Simulation summary

r²SCAN+rVV10 predicts that rhombohedral sodium lanthanum yttrium telluride Na4LaY3Te8 (space group R-3m) has a formation enthalpy of -1.6 eV per atom. r2SCAN gives monoclinic copper scandium tin selenide CuScSnSe3 (space group C2/m) a formation enthalpy of -0.9 eV per atom. r²SCAN+rVV10 gives monoclinic C12H10N2S2 (space group P2_1) a formation enthalpy of 0.1 eV per atom. r2SCAN gives SrPdGa4 (space group Cmcm) a formation enthalpy of -0.5 eV per atom. r²SCAN+rVV10 predicts that anti-K2NiF4-type K4OBr2 has a formation enthalpy of -1.7 eV per atom. r2SCAN gives tetragonal Sc-Ir-Al compound ScIr2Al2 (space group P4/mbm) a formation enthalpy of -0.9 eV per atom. r²SCAN+rVV10 predicts that monoclinic Mg(HSO4)2·H2O (space group P2_1/c) has a formation enthalpy of -1.6 eV per atom. r²SCAN+rVV10 predicts that BaY2Se4 (space group Cmcm) has a formation enthalpy of -2.3 eV per atom. r2SCAN predicts that Ni2Pt (space group P-1) has a formation enthalpy of -0.1 eV per atom. r²SCAN+rVV10 gives tetragonal lithium thallium sulfide LiTlS (space group P4/nmm) a formation enthalpy of -0.9 eV per atom. r²SCAN+U predicts that monoclinic manganese palladium oxide Mn2Pd3O8 (space group C2/m) has a formation enthalpy of -1.1 eV per atom. r²SCAN+rVV10 gives monoclinic La6GeSe3S2 (space group C2/m) a formation enthalpy of -2.2 eV per atom. r²SCAN+rVV10 gives C17H15NO (space group P-1) a formation enthalpy of -0.1 eV per atom. r2SCAN gives orthorhombic Ca-Ga compound Ca5Ga9 (space group Cmcm) a formation enthalpy of -0.6 eV per atom. r2SCAN gives orthorhombic copper tantalum oxide CuTa2O6 (space group Pmmm) a formation enthalpy of -2.6 eV per atom. r2SCAN gives cubic La-Ti-Al compound LaTi2Al20 (space group Fd-3m) a formation enthalpy of -0.2 eV per atom. r2SCAN predicts that tetragonal Sc-Hf-Al compound ScHfAl2 (space group P4/mmm) has a formation enthalpy of -0.4 eV per atom. r²SCAN+U+rVV10 gives monoclinic ordered NiI1.5Cl0.5 (space group C2/m) a formation enthalpy of -0.4 eV per atom. r²SCAN+U predicts that monoclinic mercury molybdenum fluoride Hg2MoF5 (space group C2/m) has a formation enthalpy of -2.0 eV per atom. r²SCAN+rVV10 gives trigonal lithium lead yttrium chloride LiPbYCl6 (space group P-31c) a formation enthalpy of -2.1 eV per atom. r²SCAN+rVV10 gives orthorhombic francium potassium indium antimonide Fr2KInSb2 (space group Ibam) a formation enthalpy of -0.6 eV per atom. r2SCAN predicts that hexagonal Sc-Fe-Al compound Sc2Fe3Al (space group P6_3/mmc) has a formation enthalpy of -0.3 eV per atom. r2SCAN gives LaPd2ZnAl (space group I-4m2) a formation enthalpy of -0.8 eV per atom. r²SCAN+rVV10 gives Tl3ErBi2S6 (space group C2/m) a formation enthalpy of -0.9 eV per atom. r²SCAN+rVV10 predicts that ScHBrCl (space group P-6m2) has a formation enthalpy of -1.7 eV per atom. r2SCAN gives Sr6Ag16N (space group Im-3m) a formation enthalpy of -0.3 eV per atom. r²SCAN+U predicts that orthorhombic nickel platinum neptunium oxide Ni2PtNpO8 (space group Cmmm) has a formation enthalpy of -1.5 eV per atom. r²SCAN+rVV10 predicts that CPO-27-Cu (C8H2Cu2O6) has a formation enthalpy of -0.5 eV per atom. r2SCAN gives tetragonal Zr-Fe-Zn compound ZrFe4Zn8 (space group I4/mmm) a formation enthalpy of 0.0 eV per atom. r2SCAN gives monoclinic rhodium niobium oxide RhNbO4 (space group C2/m) a formation enthalpy of -2.0 eV per atom. r²SCAN+rVV10 gives hexagonal BN (space group P-6m2) a formation enthalpy of -1.4 eV per atom. Experiment gives BN (hexagonal (graphite-like), P63/mmc) a formation enthalpy of -254 kJ/mol. r2SCAN predicts that tetragonal uranium iridium silicide UIr2Si2 (space group I4/mmm) has a formation enthalpy of -1.0 eV per atom.